DFT results

With r2SCAN+rVV10, we obtain for Ga3Te2S2 (C2/m) an average volume per atom of 22.2 Å^3/atom.
With r2SCAN+rVV10, we obtain for Zn2Sn2AsP3 (C2, no. 5) a calculated Eg of 1.03 eV.